GFN1-xTB (tight binding) gives GeSi<sub>4</sub>C<sub>5</sub> (space group I-4, tetragonal) a harmonic average of the effective mass of holes over crystal directions of 0.702 m_0.

GGA-PBEsol gives K<sub>2</sub>HfCl<sub>2</sub>I<sub>4</sub> (space group C2/m, monoclinic) a harmonic average of the effective mass of holes over crystal directions of 0.933 m_0.

GGA-PBEsol predicts that Be<sub>3</sub>Zn<sub>5</sub>S<sub>5</sub>Se<sub>3</sub> (space group P3m1, trigonal) has a harmonic average of the effective mass of holes over crystal directions of 0.382 m_0, a G<sub>VRH</sub> of 36.50 GPa, a Young's modulus E in the Hill approximation of 94.58 GPa, a single-crystal elastic constant C11 of 123.4 GPa and a single-crystal elastic constant C12 of 53.43 GPa.

r²SCAN predicts that CaPbC<sub>4</sub>N<sub>4</sub>S<sub>4</sub> (space group C2, monoclinic) (remark: doubtful) has a harmonic average of the effective mass of holes over crystal directions of 1.211 m_0.

LDA+U predicts that ZnTeO4 (space group P2/c) (remark: doubtful) has a harmonic average of the effective mass of holes over crystal directions of 3.223 m_0.

WC gives Zn<sub>2</sub>InGa<sub>3</sub>O<sub>8</sub> (space group R-3m, rhombohedral) (remark: doubtful) a harmonic average of the effective mass of holes over crystal directions of 2.586 m_0.

GGA-PBEsol predicts that SnZrCl6 (space group R-3) (remark: doubtful: two programs disagree under PBEsol) has a harmonic average of the effective mass of holes over crystal directions of 1.604 m_0.

SOGGA11 predicts that B<sub>3</sub>N<sub>2</sub>P (space group Imm2, orthorhombic) (remark: doubtful) has a harmonic average of the effective mass of holes over crystal directions of 0.283 m_0.

GGA-PBEsol gives ScGaAl<sub>2</sub>N<sub>4</sub> (space group P-42m, tetragonal) a harmonic average of the effective mass of holes over crystal directions of 2.800 m_0, a G<sub>VRH</sub> of 76.77 GPa, a Young's modulus E in the Hill approximation of 201.7 GPa, a single-crystal elastic constant C11 of 238.1 GPa and a single-crystal elastic constant C12 of 148.1 GPa.

WC predicts that Cs2AuAs (space group Cmcm) has a harmonic average of the effective mass of holes over crystal directions of 0.852 m_0.

OFR2 predicts that NaSrAlH<sub>6</sub> (space group F-43m, cubic) has a harmonic average of the effective mass of holes over crystal directions of 0.634 m_0.

GGA-PBEsol gives Ba<sub>2</sub>TiPtO<sub>6</sub> (space group Fm-3m, cubic) (remark: doubtful) a harmonic average of the effective mass of holes over crystal directions of 1.941 m_0.

GGA-PBEsol gives K<sub>5</sub>RbTe<sub>2</sub>F<sub>2</sub> (space group I4/mmm, tetragonal) a harmonic average of the effective mass of holes over crystal directions of 0.627 m_0, a G<sub>VRH</sub> of 14.62 GPa, a Young's modulus E in the Hill approximation of 35.93 GPa, a largest normal-mode wavenumber at the simulation cell's Brillouin-zone center of 230.7 cm⁻¹, an excess enthalpy over a mechanical mixture of Pm-3m Rb<sub>3</sub>TeF and Pm-3m K<sub>3</sub>TeF of 3.796 meV atom⁻¹ and a Poisson's ratio (Voigt–Reuss–Hill average) of 0.229.

GGA-PBEsol gives Cs<sub>3</sub>KAu<sub>2</sub>P<sub>2</sub> (space group Pm, monoclinic) a harmonic average of the effective mass of holes over crystal directions of 1.378 m_0, a G<sub>VRH</sub> of 7.03 GPa, a Young's modulus E in the Hill approximation of 18.88 GPa, a Poisson's ratio (Voigt–Reuss–Hill average) of 0.343, a longitudinal wave speed c<sub>L</sub> in a polycrystal of 2.255 km/s and a S-wave velocity of the polycrystalline material of 1.102 km/s.

GGA-PBEsol gives PbCd<sub>2</sub>Te<sub>3</sub> (space group Imm2, orthorhombic) (remark: doubtful) a harmonic average of the effective mass of holes over crystal directions of 0.470 m_0.

LDA gives BaMg<sub>2</sub>SbBi (space group P3m1, trigonal) a harmonic average of the effective mass of holes over crystal directions of 0.185 m_0, a G<sub>VRH</sub> of 25.79 GPa, a Young's modulus E in the Hill approximation of 63.85 GPa, a single-crystal elastic constant C11 of 75.92 GPa and a single-crystal elastic constant C12 of 23.73 GPa.